Simulation summary

1. S1 Se1 Sn1 [#160]: rev-vdW-DF2 (remark: doubtful: it relaxed to a cell whose proportions differ from the given one's by over 8%) volume per atom 24.1 Å³ per atom